First-principles data

Calculations on TiPdNiAl intermetallic (No. 216) with MACE-MPA-0 (machine-learned potential) yield a VRH shear modulus G of 27.61 GPa, a Young's modulus (Voigt–Reuss–Hill average) of 77.86 GPa, a C<sub>11</sub> of 149.6 GPa, a C<sub>12</sub> of 141.4 GPa, a C<sub>44</sub> of 73.63 GPa and a frequency of the highest optical mode at Γ in the computed cell of 260.9 cm⁻¹.

Calculations on LiTlBr<sub>4</sub> (lithium thallium bromide) (No. 12) with rev-vdW-DF2 yield a VRH shear modulus G of 8.63 GPa, a Young's modulus (Voigt–Reuss–Hill average) of 22.10 GPa, a frequency of the highest optical mode at Γ in the computed cell of 263.7 cm⁻¹ and a Poisson's ratio ν<sub>H</sub> in the Hill approximation of 0.281.

Calculations on Ba2Sr2SeSTe2 (Pm) (2 + 2 superlattice) with PET-OMat-S (machine-learned potential) yield a VRH shear modulus G of 20.64 GPa, a Young's modulus (Voigt–Reuss–Hill average) of 51.50 GPa, a Poisson's ratio ν<sub>H</sub> in the Hill approximation of 0.248, a longitudinal wave speed c<sub>L</sub> in a polycrystal of 3.667 km s⁻¹, a transverse wave speed c<sub>T</sub> in a polycrystalline solid of 2.124 km s⁻¹ and a Debye temperature derived from elastic moduli of 210.6 K.

With EAM (force field), we obtain for CoAgCu4 (Amm2) (1 + 1 superlattice) a VRH shear modulus G of 26.52 GPa, a Young's modulus (Voigt–Reuss–Hill average) of 74.16 GPa, a frequency of the highest optical mode at Γ in the computed cell of 246.0 cm⁻¹, a Poisson's ratio ν<sub>H</sub> in the Hill approximation of 0.399, a longitudinal wave speed c<sub>L</sub> in a polycrystal of 4.166 km s⁻¹ and a transverse wave speed c<sub>T</sub> in a polycrystalline solid of 1.711 km s⁻¹.

With PET-OMAD-S (machine-learned potential), we obtain for Mo (No. 229) a VRH shear modulus G of 92.32 GPa, a Young's modulus (Voigt–Reuss–Hill average) of 247.5 GPa, a C<sub>11</sub> of 425.0 GPa, a C<sub>12</sub> of 175.3 GPa, a C<sub>44</sub> of 75.31 GPa and a Poisson's ratio ν<sub>H</sub> in the Hill approximation of 0.341. As measured, it has a shear modulus of 116 GPa (bcc), a Young's modulus of 317 GPa (bcc, 294 K), a C11 of 441 GPa (single crystal, 293 K), a C12 of 176 GPa (bcc), a C44 of 106.8 GPa (bcc, single crystal, 298 K, adiabatic) and a Poisson's ratio of 0.32 (isotropic).

With PET-OMat-S (machine-learned potential), we obtain for MgCdCo2Ni2In2 (P-4m2) (1 + 1 superlattice) a VRH shear modulus G of 42.15 GPa, a Young's modulus (Voigt–Reuss–Hill average) of 112.4 GPa, a Poisson's ratio ν<sub>H</sub> in the Hill approximation of 0.333, a longitudinal wave speed c<sub>L</sub> in a polycrystal of 4.483 km s⁻¹, a transverse wave speed c<sub>T</sub> in a polycrystalline solid of 2.243 km s⁻¹ and a Debye temperature derived from elastic moduli of 304.4 K.

Calculations on Cu<sub>2</sub>Zr<sub>8</sub>AsP (No. 89) (1 + 1 superlattice) with PET-OMat-S (machine-learned potential) yield a VRH shear modulus G of 40.67 GPa, a Young's modulus (Voigt–Reuss–Hill average) of 108.8 GPa, a frequency of the highest optical mode at Γ in the computed cell of 281.8 cm⁻¹, a Poisson's ratio ν<sub>H</sub> in the Hill approximation of 0.337, a longitudinal wave speed c<sub>L</sub> in a polycrystal of 4.892 km s⁻¹ and a transverse wave speed c<sub>T</sub> in a polycrystalline solid of 2.424 km s⁻¹.

With PET-MAD-S 1.6 (machine-learned potential), we obtain for Os<sub>4</sub>Ga intermetallic (No. 87) a VRH shear modulus G of 155.7 GPa, a Young's modulus (Voigt–Reuss–Hill average) of 402.4 GPa, a C<sub>11</sub> of 475.3 GPa, a C<sub>12</sub> of 270.9 GPa, a C<sub>13</sub> of 225.8 GPa and a C<sub>33</sub> of 503.9 GPa.

Calculations on Sr2CaMgPb2 (Pmc21) (1 + 1 superlattice) with SevenNet-0 (machine-learned potential) yield a VRH shear modulus G of 12.36 GPa, a Young's modulus (Voigt–Reuss–Hill average) of 32.70 GPa, a frequency of the highest optical mode at Γ in the computed cell of 159.5 cm⁻¹, a Poisson's ratio ν<sub>H</sub> in the Hill approximation of 0.322, a longitudinal wave speed c<sub>L</sub> in a polycrystal of 2.978 km s⁻¹ and a transverse wave speed c<sub>T</sub> in a polycrystalline solid of 1.525 km s⁻¹.

With PET-OMat-S (machine-learned potential), we obtain for TaNbGa intermetallic (No. 107) a VRH shear modulus G of 75.65 GPa, a Young's modulus (Voigt–Reuss–Hill average) of 196.6 GPa, a C<sub>11</sub> of 232.8 GPa, a C<sub>12</sub> of 150.6 GPa, a C<sub>13</sub> of 100.7 GPa and a C<sub>33</sub> of 298.7 GPa.

With DFT-PBEsol, we obtain for TaFe<sub>4</sub>Zn intermetallic (No. 216) a VRH shear modulus G of 104.6 GPa, a Young's modulus (Voigt–Reuss–Hill average) of 270.8 GPa, a C<sub>11</sub> of 340.4 GPa, a C<sub>12</sub> of 159.0 GPa, a C<sub>44</sub> of 115.1 GPa and a Poisson's ratio ν<sub>H</sub> in the Hill approximation of 0.294.

With PET-MAD-S 1.6 (machine-learned potential), we obtain for AgAu<sub>6</sub>In intermetallic (No. 187) a VRH shear modulus G of 22.13 GPa, a Young's modulus (Voigt–Reuss–Hill average) of 62.05 GPa, a C<sub>11</sub> of 139.8 GPa, a C<sub>12</sub> of 95.75 GPa, a C<sub>13</sub> of 86.27 GPa and a C<sub>33</sub> of 135.5 GPa.